* a shorted capacitor of polar (Pca21) Hf0.5Zr0.5O2 (001) between TaC(001) electrodes, 8 cation planes thick, ordered alloy, rock-salt TaC strained to fit the film, abrupt single-domain model, polarization counted from cubic fluorite, at the interface that the polarization points away from: r2SCAN+rVV10 (remark: not checked against measurements; the electrode is strained by up to 5.3%; the film reconstructed here) areal density of Zr(film)–C(electrode) contacts 3.8 per nm², minimum d(Zr–C) across the interface (film Zr, electrode C) 2.66 Å, average Zr(film)–C(electrode) contact distance 2.81 Å, areal density of Hf(film)–Ta(electrode) contacts 15.1 per nm², minimum d(Hf–Ta) across the interface (film Hf, electrode Ta) 3.22 Å, average Hf(film)–Ta(electrode) contact distance 3.50 Å
* V_O near the nitrided SiO2/polar-face 4H-SiC interface, 2.1 Å into the amorphous SiO2 from interface 1, the Si face, (0001), of 4H-SiC against nitrided SiO2, total charge 0, reaction: Si-Si + HF → Si-F + H-Si: HISS (remark: one path at one site in one model; an end point may not be fully relaxed; not checked against measurements) forward reaction barrier 1.07 eV, reverse barrier 3.68 eV, reaction energy, ΔE -2.61 eV